Calculated properties

formula  space group  case  method  result
TaNbTiSi6 (tantalum niobium titanium silicide)  P2, monoclinic  -  PET-MAD-S 1.6 (machine-learned potential)  lowest optical-branch frequency at the BZ center (negative for an imaginary mode) 149.5 1/cm
HgAg2GeTe4  I-4, tetragonal  (001) plane strained biaxially by +0.75%  HSE06  calculated band gap 0.56 eV